Computed values

With PBEsol+D3, we obtain for BaAgPS4 (space group I-4) (remark: doubtful: it relaxed to a cell whose proportions differ from the given one's by over 8%) a harmonic mean of the directional hole effective masses of 2.296 m₀.

With BLYP, we obtain for trigonal zinc(II) oxide (space group P3m1) (+1.2% (0001) biaxial strain) a computed band gap of 0.9 eV. Measurements on unstrained ZnO (phase not stated) find a band gap of 3.37 eV (direct, bulk, approximate).

With r²SCAN+D3(BJ), we obtain for monoclinic C3H9ClSi (space group P2_1/m) (under an applied pressure of 2 GPa) a computed band gap of 6.7 eV.

Calculations on orthorhombic Sc6S2OSe6 (space group Imm2) (-1.2% (001) biaxial strain) with DFT (PBEsol) yield an atomic volume of 29 A^3/atom.

With HSE03, we obtain for monoclinic TiSn3S6Se2 (space group C2) (+1.6% (100) biaxial strain) a computed band gap of 0.8 eV.

With r2SCAN meta-GGA, we obtain for orthorhombic TiCo2CuAlGa (space group Pmm2) (Pmm2 ordering, 0% unlike pairs) an atomic volume of 12 A^3/atom.

Calculations on ZrPt3Se5Te3 (space group P3m1) (+0.75% shear strain between [11-20] and [1-100]) with rev-vdW-DF2 yield a computed band gap of 0.0 eV.

With DFT-LDA, we obtain for tetragonal CaAl2Sb (space group P4/mmm) (remark: doubtful) a mean carrier speed at the Fermi energy of 7.140 10⁵ m/s.

With DFT (PBEsol), we obtain for rhombohedral NaScS2 (space group R-3m) (uniaxially strained by -1.5% along [11-20]) an energy relative to the unstrained structure of 1.579 meV per atom and a σ_uniaxial (tensile > 0) of -1.617 GPa.

Calculations on O (space group Cmcm) with PET-OMAD-S+D3(BJ) (machine-learned potential) yield an atomic volume of 13 A^3/atom.

With MEAM (force field), we obtain for L12 TiPt3 (space group Pm-3m) (-3% strain along the [110] axis, no transverse cell relaxation) an energy relative to the unstrained structure of 17.87 meV per atom and a σ_uniaxial (tensile > 0) of -13.15 GPa.

With DFT (PBEsol), we obtain for cubic Ni7Zn (space group Fm-3m) a computed band gap of 0.0 eV.

With DFT (PBEsol), we obtain for tetragonal Ce2CuO4 (space group I4/mmm) an atomic volume of 13 A^3/atom.

With r2SCAN meta-GGA, we obtain for tetragonal TiRuPtAl (space group I-4m2) a mass density of 10.73 g/cm³, a mean NN distance of 2.664 Å, a unit-cell parameter a of 4.135 Å, a length of lattice vector c of 6.718 Å and a mean bond length between the Ru site and its 12 nearest neighbours of 2.750 Å.

Calculations on rhombohedral Ti4InGaC2 (space group R-3m) with DFT (PBEsol) yield a computed band gap of 0.0 eV.

With PET-OMat-S (machine-learned potential), we obtain for tetragonal Nb2Co5NiAl4 (space group I4/mmm) an atomic volume of 13 A^3/atom.

With WC, we obtain for cubic La2CdS4 (space group Fd-3m) a conduction-band effective mass of 0.24 m₀.

With r²SCAN+rVV10, we obtain for Hf4Se5S3 (space group Pm) a heat of formation of -1.7 eV per atom.

With HSE06 hybrid DFT, we obtain for orthorhombic CsPo (space group Pbam) (+2% (001) biaxial strain) a computed band gap of 1.3 eV.

Calculations on monoclinic LiFeI4 (space group P2/m) with rev-vdW-DF2 yield a heat of formation of -0.7 eV per atom.

With DFT (PBEsol), we obtain for CdZr3O (space group Cmcm) an atomic volume of 18 A^3/atom.

With HSE03, we obtain for cubic LiPt2 (space group Fd-3m) a computed band gap of 0.0 eV.

Calculations on trigonal Ti2N2Te (space group P-3m1) with TM yield an atomic volume of 14 A^3/atom.

Calculations on HgS (space group R3m) with B1WC yield a computed band gap of 0.2 eV. In the lab, HgS (α (trigonal)) shows a band gap of 2.0 eV.